First-principles data

We ran SOGGA on the (110) ZnBr2 surface (space group I-42d, tetragonal) (10.2 Å thick) (remark: doubtful: it includes the strain energy of another functional's geometry) and found that its surface energy is 0.23 J/m2.